Simulation summary

| Compound | Case | Theory | Remark | Initial-state Ga 1s binding energy relative to the average for gallium in the defect-free film [eV] | Initial-state gallium 1s core-electron binding energy minus that of the same atom without the defect [eV] |
|---|---|---|---|---|---|
| amorphous indium gallium oxide with an atomic In:Ga ratio of 1:5 | Ga atom (bonded to 4 O; 3.56 Å from the defect) at an O vacancy (charge +2; the missing O was bonded to 1 In and 2 Ga; nearest metals Ga at 1.7 Å, Ga at 2.3 Å, In at 2.5 Å, Ga at 3.0 Å and Ga at 3.2 Å) | DFT-r2SCAN | not checked against measurements; a learned potential made the glass; without the cell's charged background, about 0.2 eV higher per unit of positive charge; with the core hole its sign may differ | -0.33 | -0.03 |
| amorphous In-Ga-Zn oxide (In:Ga:Zn = 1:2:1) | Ga atom (bonded to 4 O; 3.22 Å from the defect) at an O vacancy (charge +2; the missing O was bonded to 1 In, 1 Ga and 1 Zn; nearest metals Zn at 2.4 Å, Ga at 2.8 Å, In at 2.9 Å, Ga at 3.1 Å and Ga at 3.2 Å) | DFT-r2SCAN | not checked against measurements; a learned potential made the glass; without the cell's charged background, about 0.2 eV higher per unit of positive charge; with the core hole its sign may differ | 0.12 | 0.11 |
| non-crystalline In–Ga–Zn oxide with [In]:[Ga]:[Zn] = 1:1:2 | Ga atom (bonded to 4 O; 2.96 Å from the defect) at an O vacancy with one H 2.4 Å away (charge -1; as H on metal; the missing O was bonded to 1 In, 1 Ga and 2 Zn; the metals nearest to the vacant site are Zn at 1.5 Å, Zn at 1.6 Å, In at 2.0 Å, Ga at 3.0 Å and Ga at 3.6 Å) | DFT-r2SCAN | not checked against measurements; a learned potential made the glass; it may ionize in a larger cell; metals trap two of the electrons, and in HSE06 such forms are almost never as stable as charge +1; includes a lasting rearrangement of the glass; without the cell's charged background, about 0.2 eV higher per unit of positive charge; with the core hole its sign may differ | 0.05 | 0.47 |
| non-crystalline In–Ga–Zn oxide with [In]:[Ga]:[Zn] = 3:2:1 | Ga atom (neighbours O at 1.82, 1.84, 1.88 and 1.88 Å; nearest metal In at 3.26 Å; 2.66 Å from the defect) at interstitial H (charge +1; as a hydroxyl; nearest metals Ga at 2.3 Å, Zn at 2.5 Å, Ga at 2.7 Å, In at 2.7 Å and Ga at 3.0 Å) | DFT-r2SCAN | not checked against measurements; a learned potential made the glass; without the cell's charged background, about 0.2 eV higher per unit of positive charge; with the core hole its sign may differ | 0.11 | 0.26 |
| non-crystalline In–Ga–Zn oxide with [In]:[Ga]:[Zn] = 2:3:1 | Ga atom (bonded to 4 O; to 5 O without the defect; 3.69 Å from the defect) at interstitial H (charge -1; as H on metal; nearest metals In at 1.9 Å, In at 2.0 Å, Ga at 3.0 Å, Ga at 3.2 Å and In at 3.4 Å) | DFT-r2SCAN | not checked against measurements; a learned potential made the glass; the structure isn't a minimum in HSE06; usually not the lowest form at this charge; without the cell's charged background, about 0.2 eV higher per unit of positive charge; with the core hole its sign may differ | -0.34 | 0.03 |
| amorphous In-Ga oxide (In:Ga = 1:1) | Ga atom (bonded to 4 O; 3.06 Å from the defect) at interstitial H (charge -1; as a hydroxyl; nearest metals Ga at 2.3 Å, Ga at 2.6 Å, In at 2.6 Å, In at 2.9 Å and Ga at 3.1 Å) | DFT-r2SCAN | not checked against measurements; a learned potential made the glass; metals trap two of the electrons, and in HSE06 such forms are almost never as stable as charge +1; includes a lasting rearrangement of the glass; without the cell's charged background, about 0.2 eV higher per unit of positive charge; with the core hole its sign may differ | 0.68 | 0.08 |
| non-crystalline In–Ga–Zn oxide with [In]:[Ga]:[Zn] = 1:4:1 | Ga atom (bonded to 4 O; 3.63 Å from the defect) at interstitial H (charge -1; as H on metal; nearest metals Ga at 1.8 Å, In at 1.9 Å, Ga at 2.2 Å, Ga at 3.2 Å and Ga at 3.3 Å) | DFT-r2SCAN | not checked against measurements; a learned potential made the glass; usually not the lowest form at this charge; includes a lasting rearrangement of the glass; without the cell's charged background, about 0.2 eV higher per unit of positive charge; with the core hole its sign may differ | 0.01 | -0.11 |
| amorphous gallium zinc oxide with an atomic Ga:Zn ratio of 5:1 | Ga atom (bonded to 4 O; 3.98 Å from the defect) at interstitial H (charge -1; as a hydroxyl; nearest metals Ga at 2.3 Å, Ga at 2.4 Å, Ga at 2.4 Å, Zn at 2.7 Å and Ga at 3.1 Å) | DFT-r2SCAN | not checked against measurements; a learned potential made the glass; metals trap two of the electrons; includes a lasting rearrangement of the glass; without the cell's charged background, about 0.2 eV higher per unit of positive charge; with the core hole its sign may differ | -0.06 | -0.42 |
| non-crystalline In–Ga–Zn oxide with [In]:[Ga]:[Zn] = 1:3:2 | Ga atom (bonded to 4 O; 3.47 Å from the defect) at interstitial H (charge +1; as a hydroxyl; nearest metals Ga at 2.4 Å, Zn at 2.6 Å, In at 3.0 Å, Ga at 3.1 Å and Zn at 3.3 Å) | DFT-r2SCAN | not checked against measurements; a learned potential made the glass; without the cell's charged background, about 0.2 eV higher per unit of positive charge; with the core hole its sign may differ | -0.09 | 0.21 |
| non-crystalline In–Ga–Zn oxide with [In]:[Ga]:[Zn] = 2:1:3 | Ga atom (bonded to 4 O; 3.81 Å from the defect) at interstitial H (charge -1; as a hydroxyl; nearest metals Zn at 2.5 Å, Zn at 2.6 Å, In at 2.8 Å, Ga at 3.0 Å and In at 3.2 Å) | DFT-r2SCAN | not checked against measurements; a learned potential made the glass; it may ionize in a larger cell; metals trap two of the electrons, and in HSE06 such forms are almost never as stable as charge +1; includes a lasting rearrangement of the glass; without the cell's charged background, about 0.2 eV higher per unit of positive charge; with the core hole its sign may differ | 0.24 | 0.07 |
| amorphous In-Ga oxide (In:Ga = 2:1) | Ga atom (bonded to 4 O; 3.59 Å from the defect) at an O vacancy (charge 0; the missing O was bonded to 2 In and 2 Ga; nearest metals Ga at 1.6 Å, Ga at 1.7 Å, In at 2.6 Å, In at 2.8 Å and Ga at 3.4 Å) | DFT-r2SCAN | not checked against measurements; a learned potential made the glass; includes a lasting rearrangement of the glass; with the core hole its sign may differ | 0.03 | 0.12 |
| amorphous Ga-Zn oxide (Ga:Zn = 1:1) | Ga atom (with a share of the trapped electrons; neighbours O at 1.87, 1.89 and 2.10 Å; nearest metal Ga at 2.55 Å; 1.47 Å from the defect) at an O vacancy (charge 0; the missing O was bonded to 2 Ga and 1 Zn; nearest metals Ga at 1.5 Å, Ga at 1.7 Å, Ga at 3.5 Å, Ga at 3.6 Å and Zn at 3.6 Å) | DFT-r2SCAN | not checked against measurements; a learned potential made the glass; includes a lasting rearrangement of the glass; with the core hole its sign may differ | 0.60 | 0.35 |
| amorphous gallium zinc oxide with an atomic Ga:Zn ratio of 2:1 | Ga atom (neighbours O at 1.83, 1.84 and 1.89 Å; H at 1.55 Å; nearest metal Ga at 2.88 Å; 1.55 Å from the defect) at interstitial H (charge -1; as H on metal; nearest metals Ga at 1.5 Å, Ga at 2.5 Å, Ga at 2.8 Å, Ga at 3.0 Å and Ga at 3.1 Å) | DFT-r2SCAN | not checked against measurements; a learned potential made the glass; usually not the lowest form at this charge; without the cell's charged background, about 0.2 eV higher per unit of positive charge; with the core hole its sign may differ | -0.41 | -0.45 |
| amorphous indium gallium oxide with an atomic In:Ga ratio of 1:2 | Ga atom (bonded to 5 O; 3.00 Å from the defect) at interstitial H (charge -1; as H on metal; nearest metals Ga at 1.8 Å, In at 2.0 Å, In at 2.1 Å, Ga at 3.0 Å and Ga at 3.6 Å) | DFT-r2SCAN | not checked against measurements; a learned potential made the glass; usually not the lowest form at this charge; without the cell's charged background, about 0.2 eV higher per unit of positive charge; with the core hole its sign may differ | -0.48 | -0.11 |
| amorphous In-Ga oxide (In:Ga = 3:1) | Ga atom (bonded to 4 O; 2.31 Å from the defect) at interstitial H (charge -1; as a hydroxyl; nearest metals Ga at 2.3 Å, In at 2.7 Å, In at 2.8 Å, In at 2.9 Å and In at 3.1 Å) | DFT-r2SCAN | not checked against measurements; a learned potential made the glass; metals trap two of the electrons, and in HSE06 such forms are almost never as stable as charge +1; includes a lasting rearrangement of the glass; without the cell's charged background, about 0.2 eV higher per unit of positive charge; with the core hole its sign may differ | -0.13 | -0.33 |
| melt-quenched amorphous InGaZnO₄ (quench rate 3 K/ps) | Ga atom (bonded to 5 O; 3.16 Å from the defect) at an O vacancy with one H 3.4 Å away (charge -1; as H on metal; the missing O was bonded to 2 Ga and 2 Zn; the metals nearest to the vacant site are Zn at 1.3 Å, Zn at 1.6 Å, Ga at 2.3 Å, In at 2.8 Å and Ga at 3.2 Å) | DFT-r2SCAN | not checked against measurements; a learned potential made the glass; it may ionize in a larger cell; metals trap two of the electrons, and in HSE06 such forms are almost never as stable as charge +1; without the cell's charged background, about 0.2 eV higher per unit of positive charge; with the core hole its sign may differ | -0.24 | -0.16 |